MgTi<sub>3</sub>O<sub>4</sub> in R-3, #148 by r2SCAN+U → largest atom-resolved magnetic moment 0.80 μB, net magnetization 0.00 T, min(E<sub>non</sub>-FM) − E<sub>FM</sub> -98 meV per magnetic atom
Te2SO3 in P-6m2 by r2SCAN+rVV10 (remark: the magnetic order is undecided) → largest atom-resolved magnetic moment 0.07 μB, net magnetization 0.02 T, magnitude of the spin polarisation of the Fermi-level density of states 42 %, min(E<sub>non</sub>-FM) − E<sub>FM</sub> 3 meV per magnetic atom
NiGaSbS4 in Pmc21 by r2SCAN+rVV10 → largest atom-resolved magnetic moment 1.37 μB, net magnetization 0.00 T, min(E<sub>non</sub>-FM) − E<sub>FM</sub> -24 meV per magnetic atom
LuCo2Sn in Fm-3m by DFT (r2SCAN) → largest atom-resolved magnetic moment 1.40 μB, net magnetization 0.00 T, magnitude of the spin polarisation of the Fermi-level density of states 0.00 %, min(E<sub>non</sub>-FM) − E<sub>FM</sub> -98.9 meV per magnetic atom
Mn9Pd9C2 in P42/m by DFT (r2SCAN) → largest atom-resolved magnetic moment 4.21 μB, net magnetization 0.00 T, magnitude of the spin polarisation of the Fermi-level density of states 0.00 %, min(E<sub>non</sub>-FM) − E<sub>FM</sub> -100 meV per magnetic atom
RuSi<sub>2</sub>O<sub>7</sub> in P-1, #2 by r2SCAN+rVV10 (remark: the magnetic order is undecided) → largest atom-resolved magnetic moment 1.10 μB, net magnetization 0.04 T
CoRhBi<sub>3</sub> in Cmmm, #65 by r2SCAN+rVV10 → largest atom-resolved magnetic moment 2.05 μB, net magnetization 0.01 T, magnitude of the spin polarisation of the Fermi-level density of states 15 %, min(E<sub>non</sub>-FM) − E<sub>FM</sub> -56 meV per magnetic atom
Y2RuO5 in C2/m by r2SCAN+rVV10 (remark: the magnetic order is undecided) → largest atom-resolved magnetic moment 0.59 μB, net magnetization 0.00 T, min(E<sub>non</sub>-FM) − E<sub>FM</sub> -1 meV per magnetic atom
VAsO<sub>3</sub> in Pnma, #62 by r2SCAN+U → largest atom-resolved magnetic moment 1.60 μB, net magnetization 0.43 T, min(E<sub>non</sub>-FM) − E<sub>FM</sub> 1 meV per magnetic atom
Sc<sub>4</sub>Mn<sub>4</sub>Si<sub>7</sub> in I4/mmm, #139 by DFT (r2SCAN) → largest atom-resolved magnetic moment 2.35 μB, net magnetization 0.00 T, magnitude of the spin polarisation of the Fermi-level density of states 0.00 %, min(E<sub>non</sub>-FM) − E<sub>FM</sub> -50 meV per magnetic atom
Co<sub>2</sub>GaB in Cmcm, #63 by DFT (r2SCAN) → largest atom-resolved magnetic moment 1.06 μB, net magnetization 0.56 T, magnitude of the spin polarisation of the Fermi-level density of states 50 %, min(E<sub>non</sub>-FM) − E<sub>FM</sub> 9 meV per magnetic atom
Fe3Ru3Ag in Pmm2 by DFT (r2SCAN) (remark: the magnetic order is undecided) → largest atom-resolved magnetic moment 2.97 μB, net magnetization 1.00 T, magnitude of the spin polarisation of the Fermi-level density of states 25 %, min(E<sub>non</sub>-FM) − E<sub>FM</sub> 0.0 meV per magnetic atom
Co<sub>2</sub>B<sub>2</sub>O<sub>3</sub>Se<sub>3</sub> in P3, #143 by r2SCAN+rVV10 (remark: the magnetic order is undecided) → largest atom-resolved magnetic moment 1.79 μB, net magnetization 0.03 T, magnitude of the spin polarisation of the Fermi-level density of states 9 %, min(E<sub>non</sub>-FM) − E<sub>FM</sub> -5 meV per magnetic atom
Ni3GeS5 in Cmcm by r2SCAN+rVV10 → largest atom-resolved magnetic moment 0.77 μB, net magnetization 0.00 T, magnitude of the spin polarisation of the Fermi-level density of states 0.00 %, min(E<sub>non</sub>-FM) − E<sub>FM</sub> -27 meV per magnetic atom
Mg<sub>9</sub>V<sub>16</sub>O<sub>25</sub> in C2/m, #12 by r2SCAN+U → largest atom-resolved magnetic moment 2.20 μB, net magnetization 0.00 T, min(E<sub>non</sub>-FM) − E<sub>FM</sub> -275 meV per magnetic atom
Mg<sub>2</sub>CoSe<sub>3</sub> in P4/nmm, #129 by r2SCAN+rVV10 → largest atom-resolved magnetic moment 1.73 μB, net magnetization 0.00 T, magnitude of the spin polarisation of the Fermi-level density of states 0.00 %, min(E<sub>non</sub>-FM) − E<sub>FM</sub> -86 meV per magnetic atom
Sr3CoNbN4 in C2/c by DFT (r2SCAN) (remark: the magnetic order is undecided) → largest atom-resolved magnetic moment 1.59 μB, net magnetization 0.14 T, magnitude of the spin polarisation of the Fermi-level density of states 100 %, min(E<sub>non</sub>-FM) − E<sub>FM</sub> 0.0 meV per magnetic atom
HfSnMoTe<sub>6</sub> in P-1, #2 by r2SCAN+rVV10 (remark: the magnetic order is undecided) → largest atom-resolved magnetic moment 0.44 μB, net magnetization 0.01 T, magnitude of the spin polarisation of the Fermi-level density of states 13 %, min(E<sub>non</sub>-FM) − E<sub>FM</sub> 0.0 meV per magnetic atom
BiCu<sub>2</sub>O<sub>2</sub>(PO<sub>4</sub>) in Pnma, #62 by r2SCAN+rVV10 → largest atom-resolved magnetic moment 0.65 μB, net magnetization 0.00 T, min(E<sub>non</sub>-FM) − E<sub>FM</sub> -28 meV per magnetic atom
Zr2VB2 in P4/mbm by DFT (r2SCAN) → largest atom-resolved magnetic moment 2.01 μB, net magnetization 0.00 T, magnitude of the spin polarisation of the Fermi-level density of states 0.00 %, min(E<sub>non</sub>-FM) − E<sub>FM</sub> -83 meV per magnetic atom
WFe<sub>2</sub>CoP<sub>2</sub> in Pmn2<sub>1</sub>, #31 by revTPSS (remark: the magnetic order is undecided) → largest atom-resolved magnetic moment 1.86 μB, net magnetization 0.41 T, magnitude of the spin polarisation of the Fermi-level density of states 17 %, min(E<sub>non</sub>-FM) − E<sub>FM</sub> 6 meV per magnetic atom
Co<sub>2</sub>RuO<sub>4</sub> in Imma, #74 by r2SCAN+U → largest atom-resolved magnetic moment 2.56 μB, net magnetization 0.00 T, min(E<sub>non</sub>-FM) − E<sub>FM</sub> -49 meV per magnetic atom
AgNbO4 in P-1 by DFT (r2SCAN) (remark: the magnetic order is undecided) → largest atom-resolved magnetic moment 0.56 μB, net magnetization 0.00 T, min(E<sub>non</sub>-FM) − E<sub>FM</sub> -35 meV per magnetic atom
Ti<sub>4</sub>Fe<sub>3</sub>RuRh<sub>3</sub>Sn<sub>4</sub> in P-43m, #215 by DFT (r2SCAN) → largest atom-resolved magnetic moment 2.42 μB, net magnetization 0.07 T, magnitude of the spin polarisation of the Fermi-level density of states 8 %, min(E<sub>non</sub>-FM) − E<sub>FM</sub> -96 meV per magnetic atom
FePd<sub>3</sub>B in Pm-3m, #221 by DFT (r2SCAN) → largest atom-resolved magnetic moment 3.49 μB, net magnetization 0.00 T, magnitude of the spin polarisation of the Fermi-level density of states 0.00 %, min(E<sub>non</sub>-FM) − E<sub>FM</sub> -24 meV per magnetic atom
ZrCoPd<sub>2</sub> in P6<sub>3</sub>/mcm, #193 by DFT (r2SCAN) (remark: the magnetic order is undecided) → largest atom-resolved magnetic moment 1.17 μB, net magnetization 0.13 T, magnitude of the spin polarisation of the Fermi-level density of states 60 %, min(E<sub>non</sub>-FM) − E<sub>FM</sub> 2 meV per magnetic atom
CuCrO(AsO4) in C2/c by DFT (r2SCAN) → largest atom-resolved magnetic moment 2.40 μB, net magnetization 0.26 T, min(E<sub>non</sub>-FM) − E<sub>FM</sub> -35.8 meV per magnetic atom
Li2FeVO4 in I-4m2 by r2SCAN+U → largest atom-resolved magnetic moment 3.92 μB, net magnetization 0.00 T, min(E<sub>non</sub>-FM) − E<sub>FM</sub> -140 meV per magnetic atom
Al<sub>3</sub>TcO<sub>6</sub> in P2/c, #13 by DFT (r2SCAN) → largest atom-resolved magnetic moment 0.60 μB, net magnetization 0.00 T, min(E<sub>non</sub>-FM) − E<sub>FM</sub> -7.5 meV per magnetic atom
MgMn<sub>4</sub>Ge<sub>3</sub> in Pnma, #62 by DFT (r2SCAN) → largest atom-resolved magnetic moment 3.68 μB, net magnetization 0.00 T, magnitude of the spin polarisation of the Fermi-level density of states 0.00 %, min(E<sub>non</sub>-FM) − E<sub>FM</sub> -6 meV per magnetic atom
CrRu<sub>3</sub>Al<sub>2</sub> in P-3m1, #164 by DFT (r2SCAN) (remark: the magnetic order is undecided) → largest atom-resolved magnetic moment 2.10 μB, net magnetization 0.00 T, magnitude of the spin polarisation of the Fermi-level density of states 0.00 %, min(E<sub>non</sub>-FM) − E<sub>FM</sub> -1 meV per magnetic atom
FeTlO2 in P-62c by DFT (r2SCAN) → largest atom-resolved magnetic moment 3.52 μB, net magnetization 0.00 T, min(E<sub>non</sub>-FM) − E<sub>FM</sub> -414 meV per magnetic atom